Simulation summary

r2SCAN meta-GGA run on Sc4Ti2N3S3 (C2/c) finished: plasma frequency = 2.59 eV, rms Fermi velocity = 3.54 ×10⁵ m/s, resistivity times mean free path = 26.7 ×10⁻¹⁶ Ω m², lowest plasma frequency = 1.08 eV, highest plasma frequency = 3.14 eV, resistivity times mean free path along best axis = 18.6 ×10⁻¹⁶ Ω m²
r2SCAN meta-GGA run on InAuSr2 (P4/mmm) finished: electrons per atom (filled shells, Au 5d) = 9.9, band centre from the Fermi level (filled shells, Au 5d) = -4.38 eV, electrons per atom (filled shells, In 5s) = 1.6, band centre from the Fermi level (filled shells, In 5s) = -5.06 eV, electrons per atom (filled shells, In 5p) = 2.8, band centre from the Fermi level (filled shells, In 5p) = -1.11 eV
r2SCAN+U run on terbium iron garnet (Fe5Tb3O12) finished: field gradient Vzz (O) = 3.13 ×10²¹ V/m², field gradient's asymmetry (O) = 0.72, quadrupole coupling size (O) = 1.94 MHz, highest NQR line (O) = 0.536 MHz
r2SCAN+U shifted to the HSE06 gap run on FeLi2O3 (C2/m) finished: refractive index at 589 nm (at 26° from c) = 2.13, refractive index at 589 nm (at 49° from a) = 2.69, refractive index at 589 nm (along b) = 2.90